DFT results

the Σ5 (110)/(7-10)[001] asymmetric tilt grain boundary in bcc Mo was studied in r2SCAN + Landauer transport (remark: this method missed its lab check), where its areal resistance equals 1.06 fΩ m², its mean electron reflectivity seen from the (110) grain equals 54.4 %, its mean electron reflectivity seen from the (7-10) grain equals 57.3 % and its Landauer G/A equals 0.5268 ×10¹⁵ S/m².
Within PBEsol + spin-orbit coupling + Landauer transport, the fcc Cu/FeB-type HfSi interface with (111)/(010) orientation (listed from the bottom up, matched at 12:2 surface cells, strained by up to 2.3%, each crystal's close-packed rows turned from the last one's by 1°) (remark: the same calculation in r2SCAN missed its lab check on sharp joins of pure metals; an idealized interface) is found to have an areal resistance of 5.40 fΩ m², a mean electron reflectivity seen from the lower Cu of 88.7 %, an average electron reflection probability on incidence from the upper HfSi of 45.6 % and a Landauer G/A of 0.1245 ×10¹⁵ S/m².
Within PBEsol + Landauer transport, the Si-terminated fluorite CoSi2(111) / 4 atomic planes of hcp Ru(0001) / Si-terminated fluorite CoSi2(111) junction (listed from the bottom up, matched at 7:13:7 surface cells, strained by up to 1.3%, each crystal's close-packed rows turned from the last one's by 5° then 5°, the two leads aligned) (remark: the same calculation in r2SCAN missed its lab check on sharp joins of pure metals; an idealized interface) is found to have an areal resistance of 2.67 fΩ m², an electron reflection coefficient R (mean) of 69.0 % and a Landauer G/A of 0.2584 ×10¹⁵ S/m².
the asymmetric 8.9° tilt grain boundary about [111], (0 1 -1)/(1 5 -6) in fcc Cu was studied in PBEsol + Landauer transport (remark: the same calculation in r2SCAN missed its lab check; a lower structure may exist; may depend on the cell's size; may not be converged), where its areal resistance equals 0.0539 fΩ m², its mean electron reflectivity seen from the (0 1 -1) grain equals 6.15 %, its mean electron reflectivity seen from the (1 5 -6) grain equals 5.73 % and its Landauer G/A equals 1.102 ×10¹⁵ S/m².
the asymmetric 33.6° grain boundary (-2 -13 5)/(-3 -3 2) (Σ33) in fcc Al was studied in LAK + Landauer transport (remark: the same calculation in r2SCAN missed its lab check), where its areal resistance equals 0.420 fΩ m², its mean electron reflectivity seen from the (-2 -13 5) grain equals 37.7 %, its mean electron reflectivity seen from the (-3 -3 2) grain equals 35.6 % and its Landauer G/A equals 0.8717 ×10¹⁵ S/m².
Within PBEsol + spin-orbit coupling + Landauer transport, the fcc iridium (001) junction containing 6.8 carbon atoms per square nanometre at the interface (listed from the bottom up, close-packed rows parallel) (remark: the same calculation in r2SCAN missed its lab check on sharp joins of pure metals; an idealized interface) is found to have an areal resistance of 0.294 fΩ m², an electron reflection coefficient R (mean) of 36.3 % and a Landauer G/A of 1.235 ×10¹⁵ S/m².
Within PBEsol + Landauer transport, the hcp Ru(0001) / one sheet of graphene / hcp Ru(0001) junction (listed from the bottom up, matched at 13:16:13 surface cells, strained by up to 0.5%, each crystal's close-packed rows turned from the last one's by 14° then 14°, taking the sheet's zigzag rows) (remark: the same calculation in r2SCAN missed its lab check on sharp joins of pure metals; an idealized interface; a layer is distorted or partly rebuilt) is found to have an areal resistance of 2.24 fΩ m², an electron reflection coefficient R (mean) of 78.9 % and a Landauer G/A of 0.3530 ×10¹⁵ S/m².
Within PBEsol + Landauer transport, the C54 TiSi2(001) / 4 atomic planes of bcc Ta(110) / bcc Mo(110) junction (listed from the bottom up, matched at 6:15:16 surface cells, strained by up to 4%, each crystal's close-packed rows turned from the last one's by 1° then 0°, with a the shortest axis and c the longest) (remark: the same calculation in r2SCAN missed its lab check on sharp joins of pure metals; an idealized interface) is found to have an areal resistance of 2.63 fΩ m², an average electron backscattering probability at the interface for incidence from the lower TiSi2 of 53.0 %, an average probability that an electron coming from the upper Mo is reflected of 78.6 % and a Landauer G/A of 0.2501 ×10¹⁵ S/m².